Formula; System; Theory; Remark; Result
gaseous Mo(CH2CHCH2)4; 10 Pa in 100 Pa of N2; unimolecular rate theory on CCSD(T)//PBE0-D3(BJ); "the same calculation in ωB97M-V missed its lab check on main-group rates; the program warned about an electronic state"; log10 of the upper limit to the total single-step unimolecular decomposition rate in s⁻¹ at 300 °C 1.3
gaseous Ni(CH2CHCH2)Cp; 10 Pa in 100 Pa of N2; unimolecular rate theory on ωB97M(2)//PBE0-D3(BJ); "the same calculation in ωB97M-V missed its lab check on main-group rates; the fastest channel needs a change of spin, so may be far slower"; "log10 of the upper limit to the total single-step unimolecular decomposition rate in s⁻¹ at 100 °C -33.8; log10 of the upper limit to the total single-step unimolecular decomposition rate in s⁻¹ at 200 °C -22.4; log10 of the upper limit to the total single-step unimolecular decomposition rate in s⁻¹ at 300 °C -14.9; log10 of the upper limit to the total single-step unimolecular decomposition rate in s⁻¹ at 400 °C -9.7"